Simulation summary

PBE+D3 gives F4 Mg1 Zn1 (space group I4_1/amd) (at a pressure of 2.5 GPa) a V/N of 10 Å³ per atom.